First-principles data

[r2SCAN+D3(BJ)] W3TaS6Te2 [P3m1], As on the Te site (AsTe) (next to 3 Ta), substitution level 1/6: D(E) averaged from about 0.4 eV below to about 0.4 eV above EF = 0.246 states/eV per atom
[DFT (LDA)] Mg4GeSiO8 [Ima2] (remark: doubtful: it includes the strain energy of another functional's geometry): formation energy = -2.8 eV/atom